Calculated properties

We ran r²SCAN+rVV10 on MoSeS (P-3m1) (temp. 300 K) and found that its median speed of heat-carrying phonons along the lowest-κ direction is 1.6 km s⁻¹ and its median lifetime of heat-carrying phonons along the direction of lowest thermal conductivity is 110 ps.
We ran r²SCAN+U on CoP2O6 (C2/c) (at 300 K) and found that its median heat-carrier speed in the most thermally conductive direction is 2.8 km s⁻¹ and its median τph (heat carriers, highest-κ direction) is 2.1 ps.
We ran r2SCAN meta-GGA on Ga4SiO8 (C2/m) (temp. 300 K) and found that its median speed of heat-carrying phonons along the lowest-κ direction is 2.9 km s⁻¹ and its median lifetime of heat-carrying phonons along the direction of lowest thermal conductivity is 12 ps.
We ran r2SCAN meta-GGA on Sr3Al2N4 (Pnna) (at 300 K) and found that its median heat-carrier speed in the most thermally conductive direction is 2.8 km s⁻¹ and its median τph (heat carriers, highest-κ direction) is 1.3 ps.